Simulation summary

r²SCAN run on wurtzite ZnTe [P63mc], -3% biaxial strain in the (11-20) plane finished: electron effective mass = 0.20 electron masses; vs lab value: unstrained ZnTe (cubic (Td), F-43m): electron mass 0.12 m_e (single crystal)
r²SCAN run on Cd5HgS5Se [Cm] finished: electron effective mass = 0.12 electron masses
PBEsol+D3 run on chalcopyrite CuGaS2 finished: electron effective mass = 0.12 electron masses; vs lab value: electron mass 0.13 m_e (phase-shift-difference)
TASK run on BSe [R-3m, no. 166] finished: electron effective mass = 0.37 electron masses
r²SCAN run on C6HI2N3O6 [C2, no. 5], pressure: 1.5 GPa finished: electron effective mass = 3.21 electron masses
r²SCAN run on Ga5NPAs3 [Cm, no. 8] (remark: doubtful: the gap is so narrow that the bands may be inverted) finished: electron effective mass = 0.05 electron masses
r²SCAN run on scandium gallium aluminum nitride (Sc3GaAl4N8) [Cm, no. 8], (010) plane strained biaxially by -2% finished: electron effective mass = 0.35 electron masses
PBEsol run on Mg2Cd3SSe4 [Imm2, no. 44] finished: electron effective mass = 0.13 electron masses
r²SCAN run on InAl2P2As [Imm2, no. 44] finished: electron effective mass = 0.34 electron masses
optB88-vdW run on KHBr2 [I4/mcm, no. 140], under +1.5% shear between [001] and [100] finished: electron effective mass = 0.35 electron masses
rMS-RPBEl run on CdIn2SiO6 [R3], +4.5% uniaxial strain along [0001] finished: electron effective mass = 0.20 electron masses
r²SCAN run on ZnGaAlS4 [I-4] finished: electron effective mass = 0.28 electron masses
HSE06 run on calcium lanthanum niobium oxide (Ca2LaNbO6) [C2/m, no. 12] finished: electron effective mass = 0.82 electron masses
GLLB-SC run on barium tin telluride (Ba3SnTe4) [Pmm2, no. 25] finished: electron effective mass = 0.78 electron masses
r2SCAN+D3(BJ) run on C4H9N [P2_1/c, no. 14], under +4.5% shear between [100] and [010] (remark: doubtful: the cell may not be fully relaxed) finished: electron effective mass = 1.27 electron masses
HSE06 run on BaBi2HfO6 [R3] finished: electron effective mass = 0.97 electron masses
PBEsol run on Rb2TiClBr5 [I4mm, no. 107] (remark: doubtful) finished: electron effective mass = 1.64 electron masses
HSE06 run on CdTaNO2 [P4mm, no. 99] finished: electron effective mass = 0.31 electron masses
HSE06 run on Ba2GaO3Br [P4/nmm, no. 129] finished: electron effective mass = 0.38 electron masses
rVV10 run on C16H4I4P4 [P-1, no. 2], pressure: 1.5 GPa finished: electron effective mass = 1.24 electron masses
PBEsol run on intermetallic NaBaHgBi [F-43m, no. 216], (111) plane strained biaxially by +1.5% (remark: doubtful) finished: electron effective mass = 0.16 electron masses
PBEsol run on indium gallium phosphide (In2Ga3P5) [Cm, no. 8], uniaxial strain ε = -1.2% along [010] finished: electron effective mass = 0.09 electron masses
r2SCAN+rVV10 run on C22H24Se4 [P-1, no. 2], in the unit cell of C22H24S4 (remark: doubtful) finished: electron effective mass = 6.26 electron masses
GFN1-xTB (tight binding) run on WSSe [P-6m2, no. 187], (0001) plane strained biaxially by +1% (remark: doubtful: it relaxed to a cell whose proportions differ from the given one's by over 8%) finished: electron effective mass = 0.56 electron masses
HSE06 run on SnPb2TeO4Br2 [Amm2, no. 38], (100) plane strained biaxially by -2.4% finished: electron effective mass = 0.31 electron masses
LDA run on mercury manganese chloride (HgMnCl6) [C2/m, no. 12] (remark: doubtful) finished: electron effective mass = 0.75 electron masses
r²SCAN run on Ba2SbTaO6 [R-3, no. 148], pressure: 6 GPa finished: electron effective mass = 0.48 electron masses
GLLB-SC run on CuGaSi2O6 [R3], at 10 GPa finished: electron effective mass = 0.40 electron masses
LAK run on N [Immm, no. 71], pressure: 3 GPa finished: electron effective mass = 1.51 electron masses
PBEsol run on LiNiO6I [P312, no. 149] finished: electron effective mass = 2.41 electron masses
r²SCAN run on SiGe3N4O2 [P1, no. 1], under biaxial strain of +4.5% in the (001) plane, other dimensions fixed finished: electron effective mass = 0.33 electron masses
MGGAC run on calcium titanium oxide (CaTiO3) [Amm2, no. 38] finished: electron effective mass = 0.78 electron masses